First-principles data

Compound	Space group	System	Method	Remark	Result	observed
rhombohedral Rb3YI6	R-3	-	DFT-PBEsol	-	elastic constant C13 6.74 GPa; elastic constant C33 9.97 GPa; elastic constant C44 3.39 GPa; Poisson's ratio (Hill average) 0.357; longitudinal speed of sound in a polycrystal 1.899 km/s; transverse speed of sound in a polycrystal 0.896 km/s	-
Pt2Mo-type VNi2	Immm	-2.4% biaxial strain in the (001) plane, other dimensions held	optB88-vdW	-	theoretical band gap 0.00 eV	-
Hf2V3Mn	R-3m	-	hybrid DFT (HSE06)	-	density of states within about 0.2 eV of the Fermi level 0.790 states/eV per atom	-
orthorhombic Na2LiTlI4	Cmmm	-	DFT (LDA)	-	static dielectric constant 11.9	-
orthorhombic In3SbTe2 (indium antimony telluride)	Immm	at 0.5 GPa	SG4	-	volume 27.9 Å³ per atom	-
cubic TiMo2V	F-43m	-	MACE-MPA-0 (machine-learned potential)	without LO-TO splitting	highest zone-center phonon 266 cm⁻¹	-
tetragonal NiPdIn4	P4/mmm	-	DFT-PBEsol	-	density of states within about 0.2 eV of the Fermi level 0.425 states/eV per atom	-
monoclinic MgAgAl4	C2/m	+1.6% biaxial strain in the (001) plane	DFT (r2SCAN)	-	lowest optical phonon at the zone centre (negative if imaginary) 80.93 cm⁻¹	-
orthorhombic Cu2InGaO4	Pnnm	-	DFT-PBEsol	-	shear modulus (Hill average) 47.68 GPa; Young's modulus (Hill average) 129.2 GPa; Poisson's ratio (Hill average) 0.355; longitudinal speed of sound in a polycrystal 5.769 km/s; transverse speed of sound in a polycrystal 2.734 km/s	-
WCo2	Fd-3m	on the lattice of TaCo2	DFT (r2SCAN)	-	density of states within about 0.2 eV of the Fermi level 0.885 states/eV per atom; spin polarisation near the Fermi level -28.25 %; largest spin moment on one atom 1.981 μB	-
cubic Ga3AlN4	P-43m	+2.4% biaxial strain in the (001) plane, other dimensions held	hybrid DFT (HSE06)	-	theoretical band gap 3.19 eV	Al0.25Ga0.75N (alloy, amorphous): optical gap 4.1 eV (film, from transmission cutoff near 300 nm, UV-visible transmission)
rhombohedral RbK2ScCl6	R-3	+1.5% uniaxial strain along [11-20], other dimensions held	hybrid DFT (HSE06)	-	theoretical smallest direct gap 5.886 eV	-